DFT results

crystal	system	method	result
gaseous GeCl2(OMe2)	name: dichloro(dimethyl ether)germanium	ωB97X-D3(BJ)	min. Ge-Cl distance (centre to ligand) 2.211 angstrom; longest centre–ligand distance r_max(Ge–Cl) 2.228 angstrom; germanium–oxygen distance 2.195 angstrom; bond angle ∠(Cl–Ge–Cl) 99 °; minimum bond angle θ(Cl–Ge–O) 89 °; maximum bond angle θ(Cl-Ge-O) 92 °
gaseous GeCl3(NH2)	-	PBE0-D3(BJ)	shortest Ge-Cl distance, centre to ligand 2.120 angstrom; longest Ge-Cl bond length, centre to ligand 2.138 angstrom; Ge-L bond length (L bound through N) 1.799 angstrom; IAO charge on the central Ge 1.14 e; Bader charge of the central Ge atom 2.05 e
gaseous GeCl3(OH)	name: trichloro(hydroxy)germane	ωB97X-D3(BJ)	min. Ge-Cl distance (centre to ligand) 2.102 angstrom; longest centre–ligand distance r_max(Ge–Cl) 2.117 angstrom; germanium–oxygen distance 1.747 angstrom; smallest ∠(Cl–Ge–Cl) 108 °; largest chlorine–germanium–chlorine bond angle 110 °; minimum bond angle θ(Cl–Ge–O) 106 °
gaseous GeCl3Br⁻	doublet, anion of: bromotrichlorogermane	ωB97X-D3(BJ)	min. Ge-Cl distance (centre to ligand) 2.213 angstrom; longest centre–ligand distance r_max(Ge–Cl) 2.319 angstrom; germanium–bromine distance 2.551 angstrom; minimum bond angle θ(Br–Ge–Cl) 101 °; maximum bond angle θ(Br-Ge-Cl) 146 °; smallest ∠(Cl–Ge–Cl) 100 °